First-principles data

HSE06 run on rhombohedral WCaN2 (space group R3m, #160) finished: calculated band gap = 0.91 eV
r²SCAN run on SrRhO3 (space group Pnma) finished: calculated band gap = 0.00 eV